DFT results

| crystal | space group | case | functional | result |
|---|---|---|---|---|
| HfTi3O8 | P-4m2 | - | DFT-PBE | a-axis length 3.853 Å; lattice parameter c 9.927 Å |
| trigonal Zn₃Cd₂MgO₆ (101̄0) surface | No. 157 | slab thickness = 5.1 Å | DFT-PBE | electron affinity χ 4.33 eV |